Simulation summary

compound	symmetry	case	method	remark	result
tetragonal NaLi5O3	P4/nmm	-	r2SCAN	-	B0 81 GPa
monoclinic Pb6S5(021)	C2/m	-	r2SCAN+rVV10	-	work function Φ 3.36 eV
orthorhombic TaVO5	Pnma	start: r²SCAN	GW (G₀W₀@r2SCAN)	-	theoretical bandgap energy 3.99 eV
monoclinic Ba3PO2N2H	C2/c	-	r2SCAN	-	B0 65 GPa
ThPtSn	F-43m	(111) surface	r2SCAN	-	E_surf 1.49 J m-2
tetragonal Ru2TaO6	P42/mnm	-	r2SCAN	-	crystal density 8.03 g/cc; signed distance to the hull of all other phases (positive above) 41 meV/atom; cohesive energy (E_coh) 6.01 eV/atom; electronic density of states at the Fermi level N(EF) 0.18 per eV per atom
HfTa5O8(PO4)2(P2O7)F3	P-1	-	r2SCAN+rVV10	-	crystal density 5.21 g/cc; signed distance to the hull of all other phases (positive above) 61 meV/atom; cohesive energy (E_coh) 6.59 eV/atom
monoclinic CsTiNb2W8Si22N44(010)	Pm	-	r2SCAN	-	E_surf 0.06 J m-2
Ir2Si	P2/m	(111) surface	r2SCAN	-	E_surf 1.68 J m-2
orthorhombic Mo2Re2O13(100)	Cmc21	-	r2SCAN+rVV10	-	E_vac − E_VBM (semilocal DFT) 9.14 eV; electron affinity χ from a semilocal functional 6.81 eV
monoclinic Sc6Ta2C7	C2/m	-	r2SCAN	-	shear elastic modulus 122 GPa; elastic modulus 297 GPa
orthorhombic Ge3SiO8	Cmmm	-	HSE06	-	theoretical bandgap energy 4.44 eV
orthorhombic LiMg2Te2I	Cmc21	-	r2SCAN+rVV10	-	crystal density 3.66 g/cc; signed distance to the hull of all other phases (positive above) 25 meV/atom; cohesive energy (E_coh) 3.07 eV/atom
Cu15V9O32	C2/m	-	r2SCAN	-	mean atomic volume 10.8 Å3/atom
monoclinic V3Ge5As	C2	-	r2SCAN	the magnetic order is undecided	maximum local magnetic moment 0.74 Bohr magnetons; volume magnetization μ0M 0.17 T; absolute spin polarisation at the Fermi level 37 %; energy change from FM to the most stable non-FM ordering 0.0 meV per magnetic atom
hexagonal Ti2Mo2SnC3	P63/mmc	-	r2SCAN	-	crystal density 7.48 g/cc; signed distance to the hull of all other phases (positive above) 57 meV/atom; cohesive energy (E_coh) 6.36 eV/atom; electronic density of states at the Fermi level N(EF) 0.53 per eV per atom